We ran r2SCAN+U with spin-orbit coupling on tetragonal lithium iron dioxide (I4̄2d, tetragonal) and found that its net canted moment per magnetic ion is 0.002 Bohr magnetons and its spin canting angle is 0.02 deg.